Simulation summary

wurtzite GaN in P63mc, Mg on Ga's site next to Mn on Ga's site, charge 0, spin 3/2, about Cs symmetry, nucleus: Ga with 4 N at 1.94 to 1.98 Å, 3.17 Å from the atom with the most spin, mean of 2 alike / DD-PBE0 on HSE06 geometries (remark: the isotropic part lacks core polarization) / isotropic hf interaction constant a of ⁶⁹Ga 12.9 MHz / dipolar hyperfine coupling T(⁶⁹Ga) (A∥ = A_iso + 2T) 0.75 MHz